First-principles data

[r2SCAN-D4//ωB97X-D3(BJ)] gas-phase dissociative electron attachment e⁻ + MgCp(tBu) → Mg(tBu)⁻ + Cp (remark: not checked against measurements): 0 K thermochemical limit for the reaction = 2.50 eV